First-principles data

Ir9LaSr2 (space group R-3m); DFT (r2SCAN); reflectance (450 nm): 61 %; reflectance (550 nm): 63 %; reflectance (633 nm): 68 %; reflectance (650 nm): 68 %